Simulation summary

NaLiTe (space group P-62m), Bi substituting for Te (next to 6 Li and 3 Na), 11.1% Bi by AK13 -> net magnetic moment of the simulation cell (spin only) 1 μ_B, largest local spin magnetic moment μ_spin 0.341 μ_B
trirutile Ta2VO6 by GW (G0W0@r2SCAN) (remark: not the ground state) -> theoretical largest energy gap near the Fermi level 0.688 eV, theoretical HOMO-LUMO energy gap ΔE_HL 0.688 eV